Calculated properties

formula & symmetry & system & functional & surface energy γ [J m⁻²] \\
\hline
In2PAs & I-42d & (110) surface, 4.3 Å film & r2SCAN & 0.52 \\